| Formula | Space group | Theory | Theoretical energy band gap [eV] |
|---|---|---|---|
| monoclinic Li8Te3SeO16 | #3 | GW (G₀W₀@r2SCAN) | 4.9 |